Computed values

Ag (Fm-3m), Cr on Ag's site at the coherent twin boundary on (111)
functional: r²SCAN
remark: not checked against measurements
E_seg at the site nearest the fault plane, negative for binding: 0.005 eV
minimum segregation energy among sites near the fault, negative if attractive: 0.002 eV

β-Ga2O3 (C2/m), Cr on Ga's site, charge +1, spin 1, on the Ga site with 6 O at a mean 2.00 Å, about Cs symmetry, nucleus: Ga with 4 O at 1.83 to 1.89 Å, 3.44 Å from the atom with the most spin, mean of 2 alike
functional: HSE06
CQ(⁶⁹Ga): 19.2 MHz
asymmetry of the EFG tensor: 0.41
net unpaired spin inside the atomic Voronoi polyhedron: 0.001 electrons
site-projected net spin of p character (PAW sphere): 0.001 electrons

insertion reaction SiH2Cl2 + SiF2 → SiH2ClSiClF2 in the gas phase
functional: transition-state theory with Eckart tunneling on PW6B95-D3(BJ)//ωB97X-D3(BJ)
remark: the same calculation in ωB97M-V missed its lab check on rates; may be far slower at low pressure
log10 of the high-pressure-limit rate constant (cm³ molecule⁻¹ s⁻¹) at 100 °C: -21.6
log10 of the high-pressure-limit rate constant (cm³ molecule⁻¹ s⁻¹) at 200 °C: -20.1
log10 of the high-pressure-limit rate constant (cm³ molecule⁻¹ s⁻¹) at 300 °C: -19.0
log10 of the high-pressure-limit rate constant (cm³ molecule⁻¹ s⁻¹) at 400 °C: -18.3

silicon, Bi-vacancy complex, net spin 1 μB at charge 0 and 2 μB at charge -1
functional: DD-r²SCAN
remark: the spin is unsure; may be a broken-symmetry spin state; such barriers missed their lab check, and real ones can be far lower
classical barrier to electron trapping by the defect in charge state 0, from configuration-coordinate curves: 0.33 eV
Marcus activation energy for electron capture by the defect in charge state 0: 0.14 eV
activation barrier for capture of a hole at charge -1, Marcus model: 1.09 eV

Al0.25Ga0.75N grown pseudomorphically on GaN(0001), N atom (bonded to 1 Al at 1.91 Å and 3 Ga at 1.95 to 1.96 Å; 3.9 Å from the defect's centre; 3.5 Å into the Al0.25Ga0.75N from the interface at the Ga face (0001) of GaN) at interstitial H (charge -1; 2.3 Å into the Al0.25Ga0.75N from the interface at the Ga face (0001) of GaN) in a stack
functional: PBEsol ΔSCF on HSE06 geometries
remark: atoms' shifts narrowly missed their lab check; one small model of the interface; the alloy is an ordered stand-in
ΔBE (N 1s, same atom, with defect minus without): -0.27 eV
N 1s ΔBE, initial-state part (with defect minus without, same atom): -0.26 eV
final-state contribution to the N 1s core-level shift relative to the same atom without the defect: -0.01 eV

the aqueous cleavage of the Si-Si bond of SiH2(OH)-Si(SiH3)2GeH3 (a cluster model of SiGe) by HF, 3 further explicit waters, etchant at 1 mol/L, associative path
functional: ωB97M-V/C-PCM//B3LYP-D4
remark: this method missed its lab check
reactant-complex free energy at 25 °C, referenced to the free reactants: 29.0 kJ mol⁻¹
G(TS1) − ΣG(isolated reactants) at 25 °C (Si–F bond formation and 2 H transfers): 66.1 kJ mol⁻¹
G(first intermediate, adduct) − G(separated reactants) at 25 °C: 61.6 kJ mol⁻¹
ΔG_TS2 (Si-Si breaking, T = 25 °C, relative to the free reactants): 64.3 kJ mol⁻¹
G(INT2) − G(separated reactants) at 25 °C (bond broken, new group on the center): 52.0 kJ mol⁻¹
relative Gibbs energy of the post-reaction complex (25 °C, separated reactants as zero): -75.4 kJ mol⁻¹

O-deficient site (V_O) with added H close to the a-HfO2/a-InGaZn4O7 interface, 0.6 Å into the amorphous InGaZn4O7 from interface 1
functional: r²SCAN
remark: one site in one model; one charge is only metastable; the glass itself may hold the carrier; the passivant doesn't stay bonded at the defect; a nearby site is lower; a lower state of another sort isn't counted; includes a wider rearrangement of the stack; its depth differs with its charge; the same calculation in HSE06 missed its lab check
Et − Ev (+3/+1), a-InGaZn4O7: 2.20 eV

ScCl(NCO)⁺ + Cl dissociation pathway of isolated ScCl2(NCO)⁺
functional: ωB97M-V//ωB97X-D3(BJ)
remark: not checked against measurements
ΔE of dissociation at 0 K: 1.48 eV

the gas-phase dissociative ionization e⁻ + Si(CF3)Cl2 → Si(CF3)Cl + Cl⁺ + 2 e⁻
functional: B2GP-PLYP-D3(BJ)//ωB97X-D3(BJ)
remark: not checked against measurements
0 K thermochemical limit for the reaction: 16.12 eV

clean tungsten (110) surface, reaction Hf(MeCp)2Me(OMe) → Hf(MeCp)2(OMe)* + Me* (Hf(MeCp)2Me(OMe) = methoxo(methyl)bis(methylcyclopentadienyl)hafnium) at a full inhibitor layer of trimethoxy(propyl)silane (bound by Si(nPr)(OMe)3 → SiC5H13O2* + CH2O* + ½ H2; 2.0 per nm²), 1.48 nm² cell
functional: optB88-vdW//r²SCAN+rVV10
remark: not checked against measurements; an unconfirmed saddle; the inhibitors move aside, over an unknown barrier
TS energy relative to separated reactants: 0.77 eV
reaction barrier from the adsorbed state: 2.16 eV
TS energy on the inhibited surface relative to that on the uninhibited surface, each at its best site: 3.18 eV

Si DB backed by three C atoms near the 4H-SiC(0001)/Al2O3 interface, 0.8 Å into the 4H-SiC from interface 1, the Si face, (0001), of 4H-SiC against Al2O3, total charge 0, reaction: Si• + H2 → Si-H + H
functional: HISS
remark: one path at one site in one model; the same calculation in HSE06 missed its lab check
energy change from the isolated neutral dangling bond and gaseous H2 to the initial state: 0.20 eV
transition-state energy relative to the isolated neutral dangling bond and gas-phase H2: 0.75 eV
final-state energy relative to the isolated neutral dangling bond and gas-phase H2: 0.65 eV
reaction energy ΔEr with non-interacting reactants and non-interacting products: 0.56 eV

Si-terminated C54 TiSi2(111) slab with B substituted at one Si site 4.4 Å below the surface, axes a < b < c
functional: BEEF-vdW on rescaled rev-vdW-DF2 geometries
remark: the same calculation in rev-vdW-DF2 missed its lab check on pure metals; the clean surface is partly reconstructed
formation energy of substitutional B at the Si site relative to BH3(g) − 3/2 H2(g) and Si(s): 0.51 eV

nitrogen-doped polar orthorhombic Hf0.5Zr0.5O2 (space group Pca2_1), N on 3.12% of anion sites, compensating V_O on 1.56% of O sites, stress-free, one quasi-random Hf16Zr16O61N2 cell, uniform polarization reversal with the polar and spacer layers swapping roles
functional: PBEsol
remark: the same calculation in r2SCAN+rVV10 missed its lab check; real films switch at far lower fields
ideal coercive field from the steepest point of the switching energy profile, forward: 12.5 MV/cm
Ec (intrinsic, max. path slope, backward): 8.6 MV/cm

amorphous 10:1:1 indium-gallium-zinc oxide, O atom (of a hydroxyl; neighbours In at 2.07 Å (which has 6 O), In at 2.26 Å (6 O); H at 0.984 Å; 0.98 Å from the defect) at interstitial H (charge +1; as a hydroxyl; nearest metals Ga at 2.4 Å, In at 2.6 Å, In at 2.9 Å, In at 3.1 Å and In at 3.3 Å)
functional: LAK ΔSCF on r²SCAN geometries
remark: a learned potential made the glass; includes a lasting rearrangement of the glass; without the cell's charged background, about 0.2 eV higher per unit of positive charge
core-electron binding energy shift ΔCEBE of O 1s from the O mean in the defect-free film: 1.35 eV

gaseous TiCl4(OMe2)⁺, doublet, cation of: tetrachloro(dimethyl ether)titanium
functional: ωB97X-D3(BJ)
zero-point energy: 2.413 eV

c-indium(III) oxide, Co_i diffusion, path: the lowest for long-range travel, charge +2
functional: r²SCAN
remark: not checked against measurements
migration energy: 0.72 eV

gaseous SiEt(NMe2)⁺, doublet, cation of: (dimethylamido)(ethyl)silicon
functional: ωB97X-D3(BJ)
Si partial atomic charge (Hirshfeld): 0.60 e
ethyl group Hirshfeld charge q(Et): 0.17 e
partial charge of the N(CH₃)₂ ligand by Hirshfeld partitioning: 0.23 e
Hirshfeld ρs(Si): 0.74
ethyl ligand spin population from Hirshfeld analysis: 0.19
spin population (Hirshfeld) on N(CH3)2: 0.07

parallel bilayer of HfS2 midway between AbC AbC and AbC BcA stacking, sites lettered from the bottom, anions in capitals
functional: r²SCAN+rVV10
remark: not checked against measurements
E_rel (reference: AbC AbC stacking): 22.56 meV per unit cell
vdW gap d_vdW (atomic plane to atomic plane): 3.175 angstrom

aqueous [AlF(H2O)4-F]⁺, before any attack on the bond shown by the dash
functional: B3LYP-D4/C-PCM
Al–F_LG distance (LG: leaving group): 1.732 angstrom

bare NiAl (110) substrate, surface Ni atom (bonded to 6 Al and 4 Ni, and to Al of the adsorbate; 0.2 Å below the adsorbate-free surface's top heavy atom) beside intact adsorbed AlCl3, coverage 1.08 per nm²
functional: r²SCAN ΔSCF on r²SCAN+rVV10 geometries
remark: its lab check passed, but had no case like this
EB(Ni 2p3/2) (EF = 0, calibrated to one experimental line): 853.25 eV
Ni 2p3/2 CLS relative to the substrate component: 0.37 eV
initial-state Ni 2p3/2 chemical shift referenced to the substrate signal: 0.32 eV
final-state contribution to the Ni 2p3/2 core-level shift relative to the substrate peak: 0.05 eV

single W adatom on suspended graphene containing a divacancy with its 4 edge atoms alternately replaced by N and O
functional: HSE06+rVV10 on r²SCAN+rVV10 geometries
remark: not checked against measurements; assumes that the spin changes freely; leaving the opening costs more; a lower state that displaces an atom of the sheet isn't counted
penetration barrier through the sheet from the most stable site: 2.67 eV

erbium-doped wurtzite AlN (16.7% of cation sites), stress-free, one quasi-random Al40Er8N48 cell
functional: HSE06
remark: not checked against measurements
lattice parameter a: 3.222 angstrom
c-axis length: 5.065 angstrom

scission of SiH3I* into SiH2I* and H* on the (011) face of PtSi terminated by Si (axes b < a < c)
functional: rev-vdW-DF2
remark: this method missed its lab check
forward barrier Ea,fwd, referenced to the adsorbed reactant: 0.38 eV
ETS relative to the gas-phase reactant: -0.09 eV

amorphous 1:1:2 indium-gallium-zinc oxide, O atom (neighbours Ga at 1.81 Å (which has 3 O), In at 2.10 Å (6 O), In at 2.25 Å (6 O); 2.85 Å from the defect) at an O vacancy (charge +1; the missing O was bonded to 1 Ga and 3 Zn; nearest metals Ga at 1.8 Å, Zn at 2.1 Å, Zn at 2.2 Å, Zn at 2.2 Å and In at 2.9 Å)
functional: LAK on r²SCAN geometries
remark: a learned potential made the glass; it may ionize in a larger cell; this form is never the stable one in HSE06
s-orbital spin population in the atom's PAW sphere: 0.005 electrons
spin-up minus spin-down p occupancy of the atom's PAW sphere: 0.058 electrons